{"compound": "low-density amorphous InGaZnO4 (5.53 g/cm³)", "system": "H atom (neighbours In at 1.80 Å (which has 5 O), In at 1.95 Å (5 O); nearest O at 2.52 and 2.75 Å) at an O vacancy holding one H (charge -1; as H on metal; the missing O was bonded to 2 In and 1 Zn; nearest metals In at 2.0 Å, In at 2.1 Å, Zn at 2.7 Å, Zn at 3.5 Å and In at 3.6 Å)", "method": "HSE06 on r²SCAN geometries", "remark": "such values missed their lab check, which had only other elements; a learned potential made the glass; it may ionize in a larger cell; metals trap two of the electrons, and in HSE06 such forms are almost never as stable as charge +1", "²H NMR quadrupolar coupling parameter C_Q [MHz]": 0.081, "asymmetry ηQ of the quadrupole coupling tensor": 0.06}